reaction CH<sub>3</sub>C(CH)C(CH<sub>2</sub>)CH<sub>3</sub>* + O* → CH<sub>3</sub>C(CH)C(CH)CH<sub>3</sub>* + OH* on the Ru(10-11) surface | harmonic transition-state theory on rev-vdW-DF2 (remark: this method missed its lab check on barriers) | log10 of the forward rate constant in s⁻¹ (200 °C, per site at unit coverages) 1.1 | log10 of the forward rate constant in s⁻¹ (300 °C, per site at unit coverages) 3.3 | log10 of the forward rate constant in s⁻¹ (400 °C, per site at unit coverages) 4.9 | log10 of the backward rate constant in s⁻¹ (300 °C, per site at unit coverages) 3.1
amorphous 2:3:1 indium-gallium-zinc oxide, In atom (neighbours O at 2.13, 2.16, 2.16 and 2.25 Å; nearest metal In at 3.29 Å; 2.28 Å from the defect) with the most spin in its sphere at an O vacancy (charge +1; the missing O was bonded to 2 In and 1 Ga; nearest metals In at 2.3 Å, In at 2.4 Å, Ga at 2.9 Å, In at 3.0 Å and Zn at 3.4 Å) | HSE06 on r2SCAN geometries (remark: not checked against measurements; a learned potential made the glass; it may ionize in a larger cell; this method's Ga and In couplings were 30 to 70% too small in two measured radicals; the isotropic part lacks core polarization; this form is never the stable one in HSE06) | isotropic ¹¹⁵In hyperfine coupling 6373 MHz | principal ¹¹⁵In hyperfine value (smallest in size) 6311 MHz | principal ¹¹⁵In hyperfine value (middle in size) 6319 MHz | principal ¹¹⁵In hyperfine value (largest in size) 6487 MHz
bare (100) face of TiN, 1,2-ethanedithiol adsorbed, 1.16 nm² cell, gas at 10 Pa | transition-state theory on rev-vdW-DF2//r2SCAN+rVV10 (remark: not checked against measurements; its electronic state is in doubt) | log10 of the equilibrium fractional coverage by the intact molecule, ignoring reactions (250 °C) -3.3
surface dissociation step CH<sub>2</sub>N* + * → CH<sub>2</sub>* + N* on Al/Ni-terminated NiAl(110) | harmonic transition-state theory on r2SCAN+rVV10//rev-vdW-DF2 (remark: the same calculation in rev-vdW-DF2 missed its lab check on barriers) | log10 of the forward rate constant in s⁻¹ (200 °C) -5.9 | log10 of the forward rate constant in s⁻¹ (300 °C) -2.5 | log10 of the forward rate constant in s⁻¹ (400 °C) -0.2 | log10 of the backward rate constant in s⁻¹ (300 °C, per site at unit coverages) 1.0